Simulation summary

## InSiSe3 [R-3]
r²SCAN results
ion-clamped dielectric constant (r²SCAN): 7.64

## KLi2F3 [Cmc2_1]
r²SCAN results
ion-clamped dielectric constant (r²SCAN): 1.90

## KNaBr2 [R-3m]
r²SCAN results
ion-clamped dielectric constant (r²SCAN): 2.62

## ZnAlPSe [Pmn2_1]
r²SCAN results
ion-clamped dielectric constant (r²SCAN): 6.74

## TlReO4 (thallium perrhenate) [I4_1/a]
r²SCAN results
ion-clamped dielectric constant (r²SCAN): 3.56

## ScP3O9 (scandium metaphosphate) [Cc]
r²SCAN results
ion-clamped dielectric constant (r²SCAN): 2.66

## Ra2IBr3 [Pmn2_1]
r²SCAN results
ion-clamped dielectric constant (r²SCAN): 3.56

## BaB2Se6 [Cmce]
r²SCAN results
ion-clamped dielectric constant (r²SCAN): 5.66

## Ba3In2O5Cl2 [I4/mmm]
r²SCAN results
ion-clamped dielectric constant (r²SCAN): 3.86

## RaCu2ThSe4 [C2/m]
r²SCAN results
ion-clamped dielectric constant (r²SCAN): 6.86

## rhombohedral zinc indium sulfide [R3m]
r²SCAN results
ion-clamped dielectric constant (r²SCAN): 6.82
experimental value: ZnIn2S4 (phase not stated): electronic permittivity = 6 (in the basal plane, 300 K, uniaxial (non-spinel) modification, infrared)

## RbHSe (rubidium hydrogen selenide) [P4/nmm]
r²SCAN results
ion-clamped dielectric constant (r²SCAN): 3.18

## Na2CuTaSe4 [P-42m]
r²SCAN results
ion-clamped dielectric constant (r²SCAN): 3.17

## Ga2Al4O9 [P-3c1]
r²SCAN results
ion-clamped dielectric constant (r²SCAN): 3.35

## RbSbTe2 [R-3m]
r²SCAN results
ion-clamped dielectric constant (r²SCAN): 11.42

## K2MgCl4 [I4/mmm]
r²SCAN results
ion-clamped dielectric constant (r²SCAN): 2.47

## GaHfTaO6 [P312]
r²SCAN results
ion-clamped dielectric constant (r²SCAN): 4.64

## LiCu3TiS4 [P-43m]
r²SCAN results
ion-clamped dielectric constant (r²SCAN): 6.45

## BeP2O6 (beryllium metaphosphate) [I-42m]
r²SCAN results
ion-clamped dielectric constant (r²SCAN): 2.04

## BaHfF6 [R-3]
r²SCAN results
ion-clamped dielectric constant (r²SCAN): 2.32

## zinc metagermanate ilmenite
r²SCAN results
ion-clamped dielectric constant (r²SCAN): 4.01

## BaSn2As2 [P-3m1]
r²SCAN results
ion-clamped dielectric constant (r²SCAN): 14.24

## NaMg2InTe4 [I-42m]
r²SCAN results
ion-clamped dielectric constant (r²SCAN): 5.36

## LiSnF3 [P6_3mc]
r²SCAN results
ion-clamped dielectric constant (r²SCAN): 2.85

## CsK2P [Fm-3m]
r²SCAN results
ion-clamped dielectric constant (r²SCAN): 5.81

## Li3Al2H8(BH4) [P2_1/c]
r²SCAN results
ion-clamped dielectric constant (r²SCAN): 2.89

## NaScS2 [R-3m]
r²SCAN results
ion-clamped dielectric constant (r²SCAN): 5.46

## ZnAlAsTe [Pmn2_1]
r²SCAN results
ion-clamped dielectric constant (r²SCAN): 8.23

## TlSr2VO6 [P21/c]
r²SCAN results
ion-clamped dielectric constant (r²SCAN): 6.39

## SrLaO2I [Cmcm]
r²SCAN results
ion-clamped dielectric constant (r²SCAN): 3.96

## KLaF4 (potassium lanthanum fluoride) [P4/mmm]
r²SCAN results
ion-clamped dielectric constant (r²SCAN): 2.22

## RaBa2Br6 [I4/mmm]
r²SCAN results
ion-clamped dielectric constant (r²SCAN): 3.09